Calculated properties

| compound | symmetry | system | method | theoretical band gap Eg [eV] |
|---|---|---|---|---|
| CsCl-type ScIr | - | - | HSE06 hybrid DFT | 0.00 |
| tetragonal RbAgBr2 | P4/nmm | - | DD-r2SCANH | 4.43 |
| tetragonal InGa2AlSb4 | I-4 | +3% [110] uniaxial strain | HSE06 hybrid DFT | 0.78 |
| cubic LiScAuAl | F-43m | - | r2SCAN meta-GGA | 0.53 |
| NbPtGa | F-43m | - | QSGW | 0.91 |
| tetragonal Ga3PAs2 | I-4m2 | ε_biax = +2.4% in the (001) plane | vdW-DF-cx | 0.36 |
| monoclinic CaInSn4 | C2/m | - | optB88-vdW | 0.00 |
| CsAcSe2 | P63/mmc | on the lattice of CsAcS2 | HSE06 hybrid DFT | 3.14 |